Calculated properties

| formula | case | method | remark | average ICOHP of the H-C bonds for added H coordinated to 1 C [eV] | mean ICOBI per H–C bond, added H with 1 C neighbors |
|---|---|---|---|---|---|
| 4H-SiC(11-20) + 0.9 HBr/nm² (adsorbed on the bare surface) | 1.07 nm² slab cell | r2SCAN+rVV10 | from a provisional projection | -7.93 | 0.89 |